First-principles data

- demicheleite-(Br) (bismuth sulfide bromide): r2SCAN+D3(BJ) longest Bi bond length in the first coordination shell 3.031 Å